PET-MAD-S 1.6+D3(BJ) (machine-learned potential) run on ordered Ta₀.₅Nb₀.₅P [C2] finished: average volume per atom = 15.6 Å3/atom
PBEsol run on NaLiMn₃O₆ (sodium lithium manganese oxide) [C2] (remark: doubtful: the gap is so narrow that the bands may be inverted) finished: electron effective mass = 2.32 mₑ